DFT results

Compound, Space group, System, Method, Work function Φ [eV]
trigonal Al2Cu, "P-3m1, #164", "(10-10) surface plane, film 7.5 angstroms in thickness", DFT (PBE), 4.13